We ran r2SCAN on GeIrSr (space group P2$_{1}$3) and found that its CIE 1976 lightness is 76, its CIELAB a* is 0.00, its colour coordinate b* is 1 and its CIELAB chroma C* is 1.
We ran HSE06 on Ba$_{2}$Fe$_{10}$NiO$_{22}$Sn$_{2}$ (space group P$\bar{3}$m1) and found that its magnitude of the largest Fe magnetic moment within atomic spheres is 4.00 Bohr magnetons, its magnitude of the largest Ni magnetic moment within atomic spheres is 1.66 Bohr magnetons and its magnitude of the largest O magnetic moment within atomic spheres is 0.24 Bohr magnetons.
When Ag$_{4}$Cl$_{8}$Cu (space group C2/m) is calculated with HSE06, the calculated band gap E$_{g}$ is 0.00 eV.
When CmTiO3Cl (space group C2/m) is calculated with HSE06, the calculated E$_{g}$^dir is 4.53 eV and the calculated electronic band gap E$_{g}$ with SOC included is 3.97 eV.
When Ca$_{2}$Ge$_{3}$Pd$_{4}$ (space group Cmce) is calculated with r2SCAN, the D(E$_{F}$) is 0.42 per eV per atom.
We ran r2SCAN on Ag$_{14}$AuCu (space group Amm2) and found that its Ag–Ag nearest-neighbor distance is 2.84 Å, its closest Cu–Ag contact distance is 2.85 Å and its closest Ag–Au contact distance is 2.86 Å.
When Ag$_{3}$Cr$_{2}$MnSe$_{6}$ (space group C2/m) is calculated with r2SCAN, the number of 4p electrons per selenium atom in filled states is 4.8 and the occupied Se 4p band center relative to the Fermi level is -3.13 eV.
We ran r2SCAN+rVV10 on Br$_{3}$Lu$_{2}$ (space group C2/m) and found that its E$_{hull}$ is 27 meV atom⁻¹, its cohesive energy (E$_{coh}$) is 4.35 eV per atom and its ρ is 6.58 g/cm3.